Simulation summary

Compound; Symmetry; measured; Method; Enthalpy of formation [eV atom⁻¹]
orthorhombic FeInN2 (iron indium nitride); #33; -; r2SCAN; -0.07
Na2LiAuSe2; Ibam; -; r2SCAN; -1.03
rhombohedral ScTi2B2O2; #166; -; r2SCAN+rVV10; -2.15
tetragonal Sr-Ca-Cd compound SrCa2Cd2; #127; -; r2SCAN; -0.27
monoclinic TiO2 (titanium oxide); #10; TiO2 (tetragonal (γ)): formation enthalpy -944 kJ/mol, or -3.26 eV/atom (298 K); r2SCAN; -3.29
tetragonal PbBrF; #129; -; HSE06; -1.72
orthorhombic Th3Cd2C (thorium cadmium carbide); #65; -; r2SCAN; -0.29
1T-Ta2CS2; P-3m1; -; r2SCAN+rVV10; -1.08
tetragonal Mg-Zr-Ni-Bi compound MgZrNi2Bi2; #115; -; r2SCAN+rVV10; -0.41
hexagonal ZrOsAs (zirconium osmium arsenide); #189; -; r2SCAN; -0.72
orthorhombic CsSnSb (cesium tin antimonide); #62; -; r2SCAN+rVV10; -0.40
Ac3MgAlS7; P63; -; r2SCAN; -2.19
orthorhombic AgHgSI; #51; -; r2SCAN+D4; -0.28
orthorhombic LiSr2AlSi2 (lithium strontium aluminum silicide); #26; -; r2SCAN; -0.45
tetragonal UHf3C4 (uranium hafnium carbide); #139; -; r2SCAN; -0.85
hexagonal SnNbSe2 (tin niobium selenide); #187; -; r2SCAN+rVV10; -0.70
HfCu2P2; P-3m1; -; r2SCAN; -0.71
ScMgP8; P-1; -; r2SCAN; -0.48
orthorhombic Cs2LiPS4; #44; -; r2SCAN; -1.20
zavaritskite (BiOF); #129; -; r2SCAN; -1.94
Pd3Tl2S2; R-3m; -; r2SCAN; -0.42
half-Heusler LiMgBi; -; -; r2SCAN; -0.36
tetragonal LaBe2Si2 (lanthanum beryllium silicide); #139; -; r2SCAN+rVV10; -0.38
orthorhombic Sr-In-Al compound SrInAl; #62; -; PBE; -0.35
monoclinic Li3LuF6 (lithium lutetium fluoride); #12; -; r2SCAN+rVV10; -3.61
CIPS (CuInP2S6); Cc; -; r2SCAN+rVV10; -0.45
monoclinic NbReO6 (niobium rhenium oxide); #5; -; r2SCAN+rVV10; -2.12
tetragonal K-Ba-Bi compound K3Ba2Bi3; #121; -; r2SCAN+rVV10; -0.78
rhombohedral AgPbCl3 (silver lead chloride); #161; -; r2SCAN+rVV10; -1.10
tetragonal Rh3BeH (rhodium beryllium hydride); #123; -; PBEsol; -0.23
NaAuSb; P63/mmc; -; r2SCAN; -0.35
NiAlSi; Pnma; -; r2SCAN; -0.33